- GaSiAs (Imm2): DD-RSH-CAM with spin-orbit coupling theoretical DD-RSH-CAM minimum direct gap minus fundamental gap 0.46 eV
- HfPtSn (F-43m), temperature: 300, grain: 20, mass of: Hf, mass: 232.0: Boltzmann equation in r2SCAN+rVV10, with Hf's mass set to 232 mean LTC at 300 K and 20 nm grain size from BTE calculations with the r2SCAN meta-GGA after changing one element's atomic mass 4.49 W/m-K
- ScMn6Sn6 (P6/mmm), (10-10) surface: r2SCAN surface energy per unit area 0.9 J/m2
- zircon LuVO$_4$, temperature: 300: Boltzmann equation in PBEsol isotropic average of κ$_{ph}$ at T = 300 K from the Peierls-Boltzmann equation at the PBEsol level 6.20 W/m-K, phonon thermal conductivity κ$_{ph}$ in the direction where it is lowest, from the Boltzmann equation with the PBEsol functional at 300 K 5.77 W/m-K, κ$_L$,max/κ$_L$,min at 300 K from the PBEsol phonon BTE 1.22, PBEsol-BTE average phonon linewidth normalized by frequency at 300 K 2.61 %, relative contribution of phonon coherences to the lattice thermal conductivity at 300 K (BTE, PBEsol) 5.95 % [expt.: thermal conductivity 9.77 W/(m K) (zircon type, along c)]
- spinel MgCr$_2$S$_4$: r2SCAN spin-spiral energy gain over the lowest collinear state 0.0 meV per magnetic atom, spin rotation per unit length along the spiral propagation direction 0 ° per nm, departure from collinearity between the closest mutually rotated neighbouring moments in the spiral 0.00 degrees, fractional lowering of the spin-twist energy by competing exchange 60 %
- chalcopyrite Ga$_2$SbAs, gap: HSE06, wavelength: 589, thickness: 500: an independent-particle absorption spectrum (r2SCAN, shifted to HSE06's gap) theoretical absorption onset relative to the band gap 0.10 eV, real part of the complex refractive index at 589 nm 4.21, birefringence value (Δn) at λ = 589 nm 0.020
- Ba$_2$Lu$_2$O$_5$ (Ima2): DD-r2SCANH with spin-orbit coupling theoretical energy gap 4.8 eV
- SrMo5O8 (P21/c): HSE06, of the electrons alone, at long wavelengths optical birefringence 0.898, refr. index 3.193
- Nb$_3$N$_2$ (R$\bar{3}$c): Boltzmann equation in r2SCAN (remark: without scattering by electrons; metallic, and in good metals electrons carry most of the heat; the lattice part leaves out scattering by electrons, so may be too high) κ$_e$ at 300 K (Wiedemann–Franz, r2SCAN) 16.00 W/m-K, r2SCAN Boltzmann-transport lattice thermal conductivity anisotropy (highest/lowest direction) at 300 K 1.01, lowest directional κ$_L$ at 300 K (r2SCAN, phonon BTE) 57.20 W/m-K, avg. lattice thermal conductivity (LTC) at 300 K with the r2SCAN meta-GGA 57.7 W/m-K
- orthorhombic MgGeN$_2$: derived from AMSET without the carriers' screening of phonons (r2SCAN's bands fitted to HSE06's, with spin-orbit coupling), and from the phonons' Boltzmann equation (r2SCAN+rVV10) maximum p-type thermoelectric figure of merit at 300 K (calculated κ$_L$) 0.0022
- Y6Ir5 (Immm): HSE06, intrinsic part, bands filled at 300 K spin Hall conductivity σ$_{SH}$ from the HSE06 hybrid functional 241 ħ/e S/cm, unconventional spin Hall conductivity (HSE06, spin polarisation along the spin flow) 230 ħ/e S/cm
- CaFe2O4-type SrIn$_2$O$_4$: r2SCAN, of the electrons alone, at long wavelengths optical birefringence 0.047, refr. index 2.045